Calculated properties

amorphous gallium-zinc oxide (2:1 Ga:Zn), Zn atom (neighbours O at 1.87, 1.95, 1.97 and 2.04 Å; nearest metal Ga at 2.95 Å; 4.42 Å from the defect) at an O vacancy holding one H (charge 0; as H on metal; the missing O was bonded to 3 Ga; nearest metals Ga at 1.7 Å, Ga at 2.0 Å, Ga at 2.0 Å, Zn at 3.5 Å and Ga at 3.5 Å); LAK on r2SCAN geometries (remark: not checked against measurements; a learned potential made the glass; the isotropic part lacks core polarization; this form is never the stable one in HSE06); isotropic ⁶⁷Zn hyperfine coupling: 16.3 MHz; principal ⁶⁷Zn hyperfine value (smallest in size): 15.3 MHz; principal ⁶⁷Zn hyperfine value (middle in size): 15.8 MHz; principal ⁶⁷Zn hyperfine value (largest in size): 17.9 MHz